Simulation summary

Q: What does SCAN+rVV10 give for Be (space group P63/mmc) (+5.4% shear strain between [0001] and [11-20])?
A: The density of states within about 0.2 eV of the Fermi level is 0.064 states/eV per atom, the Drude plasma energy (mean over directions) is 5.850 eV, the resistivity times mean free path, ρλ (mean over directions) is 19.01 10⁻¹⁶ Ω m², the energy relative to the unstrained cell is 13.04 meV/atom and the shear stress is 9.746 GPa.

Task: estimate the HSE06 result for ordered In0.6Al0.4P0.4Sb0.6 (space group R3m) (cell parameters taken from Ga3Al2P2Sb3).
Answer: density of states within about 0.2 eV of the Fermi level 0.059 states/eV per atom

Task: estimate the HSE06 result for ZrNbVW (space group F-43m).
Answer: density of states within about 0.2 eV of the Fermi level 1.131 states/eV per atom and mean Fermi velocity 4.967 10⁵ m/s

Task: estimate the r2SCAN+SOC result for MoRu7 (space group Cmm2).
Answer: density of states within about 0.2 eV of the Fermi level 0.782 states/eV per atom